First-principles data

potassium silver gold carbide K$_2$AgAuC$_4$ (space group Pmmm, no. 47); r2SCAN+D3(BJ) (remark: doubtful: it includes the strain energy of another functional's geometry); mixing energy relative to KAgC$_2$ and KAuC$_2$ in the P42/mmc structure: -0.486 meV/atom